{"compound": "KCaUCl6", "space_group": "P-31c, no. 163", "method": "r²SCAN+U shifted to the HSE06 gap", "onset of direct absorption at 1 per μm [eV]": 3.33, "computed onset above band gap [eV]": 0.00, "onset of direct absorption at 10 per μm [eV]": 3.67, "direct absorption at 589 nm [per μm]": 0.00, "efficiency of an ideal solar cell 0.5 μm thick by direct absorption [%]": 1.8}
{"compound": "Bi4SnTe7", "space_group": "P-3m1, no. 164", "method": "r²SCAN+rVV10", "electrons per atom (filled shells, Te 5s)": 1.9, "band centre from the valence band top (filled shells, Te 5s) [eV]": -10.90, "electrons per atom (filled shells, Te 5p)": 4.3, "band centre from the valence band top (filled shells, Te 5p) [eV]": -2.41}
{"compound": "Ti3Au2Al3", "space_group": "Pmmm, no. 47", "method": "r2SCAN", "mean Bader charge (Ti) [e]": 1.09, "mean Bader charge (Au) [e]": -2.42, "mean Bader charge (Al) [e]": 0.52}
{"compound": "Ta3Pd2", "space_group": "I4/mmm, no. 139", "method": "r2SCAN", "elastic constant (C11) [GPa]": 260, "elastic constant (C12) [GPa]": 223, "elastic constant (C13) [GPa]": 170, "elastic constant (C33) [GPa]": 268, "elastic constant (C44) [GPa]": 104, "elastic constant (C66) [GPa]": 118}
{"compound": "Rb3Na2NpF9", "space_group": "P-3m1, no. 164", "method": "r2SCAN", "energy above hull [meV/atom]": 47, "cohesive energy [eV/atom]": 4.42, "density [g/cm³]": 4.39}
{"compound": "Nb5Sn", "space_group": "Cmmm, no. 65", "method": "r2SCAN", "computed band gap with spin-orbit coupling [eV]": 0.00}
{"compound": "La3Ag2Au9", "space_group": "Immm, no. 71", "method": "r2SCAN", "colour CIELAB (L*)": 77, "colour CIELAB (a*)": 3, "colour CIELAB (b*)": 11, "colour CIELAB (C*)": 11}
{"compound": "NbFeCoIr", "space_group": "Pmmm, no. 47", "method": "r2SCAN", "remark": "metallic, and in good metals electrons carry most of the heat", "bulk over shear modulus": 2.22, "longitudinal sound speed [km/s]": 5.35, "transverse sound speed [km/s]": 2.84, "mean sound speed [km/s]": 3.17, "Debye temperature [K]": 397, "minimum lattice thermal conductivity [W/(m K)]": 1.1}
{"compound": "La2Mg3Co2", "space_group": "C2/m, no. 12", "method": "r2SCAN", "mean Bader basin volume (La) [Å³]": 25.7, "mean Bader basin volume (Mg) [Å³]": 16.9, "mean Bader basin volume (Co) [Å³]": 31.2}
{"compound": "LaYPt2Ge4", "space_group": "Immm", "method": "r2SCAN", "colour CIELAB (L*)": 74, "colour CIELAB (a*)": 0.00, "colour CIELAB (b*)": 0.00, "colour CIELAB (C*)": 0.00}
{"compound": "Y2MnNi2", "space_group": "Immm, no. 71", "method": "r2SCAN", "plasma frequency [eV]": 2.95, "rms Fermi velocity [×10⁵ m/s]": 2.87, "resistivity times mean free path [×10⁻¹⁶ Ω m²]": 17.3, "lowest plasma frequency [eV]": 2.28, "highest plasma frequency [eV]": 3.79, "resistivity times mean free path along best axis [×10⁻¹⁶ Ω m²]": 11.7}
{"compound": "Ba2ZnBi6", "space_group": "C2/m, no. 12", "method": "r²SCAN+rVV10", "states at the Fermi level [per eV per atom]": 0.47}
{"compound": "CuTiO3", "space_group": "P-1, no. 2", "method": "r2SCAN", "bulk modulus [GPa]": 129}
{"compound": "Rb2LaNpS4", "space_group": "P2/m, no. 10", "method": "r²SCAN+rVV10", "electron mass (at 7° from [101]) [m_e]": 0.62, "electron mass (along b) [m_e]": 0.64, "electron mass (at 2° from [10−1]) [m_e]": 1.1}
{"compound": "IrSbXeF12", "space_group": "Cc, no. 9", "method": "r²SCAN+rVV10", "nearest neighbours (Ir–F) [Å]": 1.84, "nearest neighbours (Sb–F) [Å]": 1.87, "nearest neighbours (Xe–F) [Å]": 1.92}
{"compound": "BiCrPoO6", "space_group": "P-31c, no. 163", "method": "r2SCAN", "sizes of spin moments (with spin-orbit coupling, Cr) [μB]": 2.07}